Q: What does HISS give for interstitial hydrogen near the SiO2-on-Si0.5Ge0.5(001) interface, Si0.5Ge0.5 strained to Si (d = 1.1 Å from interface 2 into a-SiO2, bonding: 2 Si (q = +1), 1 Si (q = -1)) (remark: one site in one model; shallow levels aren't counted; its rebonding leaves an atom further out short of a bond; its depth differs with its charge)?
A: The q(E_F = E_VBM), Si0.5Ge0.5 is 1 e and the q (E_F at Si0.5Ge0.5 CBM) is -1 e.

Q: What does TASK give for V_Ge near the interface of HfO2/SiO2 on Si0.5Ge0.5(001) strained to Si (depth 1.7 Å into Si0.5Ge0.5 from interface 1 (top Si0.5Ge0.5(001)/SiO2 interface), bonded to 4 Si) (remark: one site in one model; shallow levels aren't counted; a nearby site is lower; a lower state of another sort isn't counted; includes a wider rearrangement of the stack)?
A: The q(E_F = E_VBM), Si0.5Ge0.5 is 0.00 e and the q (E_F at Si0.5Ge0.5 CBM) is -2 e.